compound & space group & case & theory & remark & result \\
\hline
delafossite YCuO2 & R-3m & Rh substituting for Cu, 25% Rh & DFT-PBEsol & - & total spin magnetic moment of the cell 1.989 Bohr magnetons \\
ordered Mg$_{0.25}$Cd$_{0.25}$Zn$_{0.25}$Hg$_{0.25}$S & I$\bar{4}$, no. 82 & - & r²SCAN0 & - & V/N 23.0 A^3/atom \\
PtAl$_8$ & I4/mmm, no. 139 & point defect Ni$_{Pt}$, sublattice concentration 1/8 & DFT-HSE06 & - & near-Fermi-level density of states (DOS, window half-width ≈ 0.4 eV) 0.340 states/eV per atom \\
Li$_2$O & P4$_2$/mnm, no. 136 & point defect P$_{O}$, sublattice concentration 1/8 & MACE-MPA-0 (machine-learned potential) & - & energy of substitution 5.76 eV \\
YRu$_4$Sn$_6$ & I$\bar{4}$2m, no. 121 & - & BEEF-vdW & - & near-Fermi-level density of states (DOS, window half-width ≈ 0.4 eV) 0.576 states/eV per atom \\
Sr$_2$Rh$_4$BiSb$_3$ & C222, no. 21 & point defect Sn$_{Sb}$ (5-fold site), sublattice concentration 1/9 & optB86b-vdW & doubtful: it includes the strain energy of another functional's geometry & energy of substitution 0.18 eV \\
YPt$_2$Al$_3$ & P6/mmm, no. 191 & point defect Ni$_{Al}$, sublattice concentration 1/18 & HISS & - & near-Fermi-level density of states (DOS, window half-width ≈ 0.4 eV) 0.308 states/eV per atom \\
Sb$_2$Se$_3$ (010) surface & P2$_1$/m, no. 11 & slab thickness = 4.0 Å & r²SCAN+SOC & doubtful: it includes the strain energy of another functional's geometry & surface energy per unit area 0.09 J/m^2 \\
EuRh$_2$Ge$_2$ (100) surface & I4/mmm, no. 139 & slab thickness = 4.1 Å & DFT-PBEsol & - & magnetic moment 1.37 μB per atom \\
KMnSbI6 & P312 & (11-20) surface, 15.1 Å film & DFT (LDA) & - & electron affinity 4.22 eV \\
RuIr3 & Pm-3m & - & DFT-PBEsol & - & near-Fermi-level density of states (DOS, window half-width ≈ 0.2 eV) 0.933 states/eV per atom; average Fermi velocity 6.715 10⁵ m/s \\
Ba$_2$PdGe & - & (11$\bar{2}$0)-oriented film, film thickness ~9 Å, plane indexed on the ordered lattice, Ni replacing the outermost Pd atoms & DFT-r2SCAN & - & E$_{vac}$ − E$_F$ 2.47 eV \\
ordered Cd$_{0.6}$Zn$_{0.4}$Se$_{0.2}$Te$_{0.8}$ (010) surface & Imm2, no. 44 & slab thickness = 8.8 Å & DFT-r2SCAN & - & VBM depth below vacuum 5.46 eV \\
PtNi$_5$Al$_6$ (010) surface & Cmmm, no. 65 & slab thickness = 6.2 Å & DFT-HSE06 & doubtful: it includes the strain energy of another functional's geometry & surface energy per unit area 1.74 J/m^2 \\
Ti$_3$Cr$_2$C$_2$N$_3$ & R$\bar{3}$m, no. 166 & neutral point defect V$_{C}$, calculated in a cell of 40 atoms & DFT-PBEsol & - & near-Fermi-level density of states (DOS, window half-width ≈ 0.4 eV) 0.585 states/eV per atom; degree of spin polarisation around E$_F$ 27.64 %; total spin magnetic moment of the cell 10.68 Bohr magnetons; largest local spin magnetic moment μ$_{spin}$ 1.629 Bohr magnetons \\
MoMnFeAl & F$\bar{4}$3m, no. 216 & - & DFT-PBEsol & - & unit-cell parameter a 5.804 Å; mass per unit volume 7.939 g/cm³; avg. NN distance r$_{NN}$ 2.513 Å; smallest interatomic separation 2.513 Å \\
Pd3Se2 & Cmcm & Cl substituting for Se (8-fold site), 1 in 12 & DFT-r2SCAN & - & near-Fermi-level density of states (DOS, window half-width ≈ 0.4 eV) 0.566 states/eV per atom \\
CaZnGa$_3$ & - & (100)-oriented film, approximately 8 Å thick, with Eu on the outermost Ca sites & DFT-HSE06 & - & near-Fermi-level density of states (DOS, window half-width ≈ 0.2 eV) 0.352 states/eV per atom; degree of spin polarisation around E$_F$ -14.11 %; largest local spin magnetic moment μ$_{spin}$ 7.015 Bohr magnetons \\
CaCoSb2 & P4/nmm & - & PBEsol+DMFT & - & max. long-lived d moment (PM state) 0.395 Bohr magnetons; maximum short-time (τ = 0) d-shell moment 1.397 Bohr magnetons \\
TiPtTe4 & P-3m1 & Bi substituting for Te (next to 3 Ti), 1 in 16 & HSE06+D3(BJ) & doubtful & near-Fermi-level density of states (DOS, window half-width ≈ 0.4 eV) 0.237 states/eV per atom \\
W$_2$Ru$_2$Cu$_3$Ni & Fmmm, no. 69 & - & DFT-HSE06 & - & transverse sound velocity v$_t$ of the polycrystalline aggregate 2.185 km s⁻¹; Debye temperature from elastic constants 312.4 K \\
V$_7$Mo$_2$ (100) surface & C2/m, no. 12 & slab thickness = 9.0 Å & AM05 & - & near-Fermi-level density of states (DOS, window half-width ≈ 0.2 eV) 1.177 states/eV per atom \\
CsNaPtAs$_2$ & Cmcm, no. 63 & - & DFT-HSE06 & - & calculated band gap E$_g$ 1.49 eV \\
Mg$_3$Ga$_{13}$ & Amm2, no. 38 & point defect Zn$_{Ga}$ (site 3 of 7), sublattice concentration 1/26 & SOGGA11 & doubtful: it includes the strain energy of another functional's geometry & energy of substitution 0.11 eV \\
Ba2UMnS4O2 & I4/mmm & - & PBEsol+SOC & - & largest local spin magnetic moment μ$_{spin}$ 4.076 Bohr magnetons; largest absolute orbital contribution to an atom's magnetic moment 0.693 Bohr magnetons \\
Pt2SnBi & P-6m2 & - & DFT-r2SCAN & - & V/N 21.6 A^3/atom \\
Nb$_2$Ru$_6$B (111) surface & Fm$\bar{3}$m, no. 225 & slab thickness = 9.1 Å & DFT-HSE06 & - & near-Fermi-level density of states (DOS, window half-width ≈ 0.2 eV) 0.602 states/eV per atom \\
ScIn$_4$AlN$_6$ & C2, no. 5 & neutral point defect Al$_{In}$ (site 4 of 4), 36-atom host supercell, chemical potentials taken from the elemental phases & DFT-PBEsol & - & defect formation energy -2.64 eV \\
Sc2RuZn2 & I4/mmm & (110) surface, 6.8 Å film & DFT-HSE06 & doubtful: it includes the strain energy of another functional's geometry & surface energy per unit area 1.48 J/m^2 \\
MgLa$_2$SiO$_6$ & I4/m, no. 87 & - & DFT (LDA) & - & ΔH$_f$ -3.59 eV/atom \\
RuBiPb & Fdd2, no. 43 & - & WC & - & V/N 24.4 A^3/atom \\
Ba$_2$CuO$_3$ & Immm, no. 71 & point defect Ta$_{Cu}$, sublattice concentration 1/5 & DFT-HSE06 & - & energy of substitution -4.77 eV \\